Calculated properties

## Fe2GeSi (No. 123), (1 1 0) face, 3.9 Å film
HSE results
remark: doubtful: it includes the strain energy of another functional's geometry
E_surf: 0.30 J m⁻²

## RhPt2Ga2 (No. 164), (10-11) face, 8.8 Å film
GGA-PBEsol results
E_surf: 1.62 J m⁻²

## TaGa2Al (No. 139), (1 0 0) face, 11.4 Å film
HSE results
remark: doubtful: it includes the strain energy of another functional's geometry
E_surf: 1.78 J m⁻²

## La6AlSb2 (P-62m), (10-10) surface, 7.3 Å film
r²SCAN results
E_surf: 0.85 J m⁻²

## In2AlSb3 (No. 36), (1 0 0) face, 8.9 Å film
GGA-PBEsol results
E_surf: 0.46 J m⁻²

## Ta2WCu (P4/mmm), (110) surface, 6.9 Å film
HSE03 results
remark: doubtful: it includes the strain energy of another functional's geometry
E_surf: 2.66 J m⁻²

## Fe9PtPd2 (No. 164), (0001) face, 19.1 Å film
EAM (force field) results
E_surf: 1.43 J m⁻²

## tristrontium dibismuthide (No. 164), (11-20) face, 5.6 Å film
GGA-PBEsol results
E_surf: 0.51 J m⁻²

## MoGeSi (No. 129), (1 0 0) face, 5.1 Å film
GGA-PBEsol results
E_surf: 2.23 J m⁻²

## BaAu2InSn (I-4m2), (100) surface, 6.9 Å film
HSEsol results
remark: doubtful: it includes the strain energy of another functional's geometry
E_surf: 0.79 J m⁻²

## K2AgVS4 (Fddd), (010) surface, 16.1 Å film
r²SCAN results
E_surf: 0.27 J m⁻²

## PbCdSTe (No. 160), (11-20) face, 8.4 Å film
AM05 results
remark: doubtful: it includes the strain energy of another functional's geometry
E_surf: 0.25 J m⁻²

## MgNd2Ni2 (No. 127), (1 0 0) face, 3.7 Å film
LDA+U results
remark: doubtful: it includes the strain energy of another functional's geometry
E_surf: 1.21 J m⁻²

## Ag3Al (No. 15), (0 0 1) face, 9.4 Å film
r2SCAN+D3(BJ) results
E_surf: 1.22 J m⁻²

## YbNiC2 (No. 38), (0 1 0) face, 4.5 Å film
mBEEF results
remark: doubtful: it includes the strain energy of another functional's geometry
E_surf: 1.87 J m⁻²

## YAu6Al (No. 12), (0 1 0) face, 10.8 Å film
SG4 results
remark: doubtful: it includes the strain energy of another functional's geometry
E_surf: 1.23 J m⁻²